Computed values

* Ra3Ba2Ge3 in I4cm: DFT-r2SCAN volume 40.2 Å³ per atom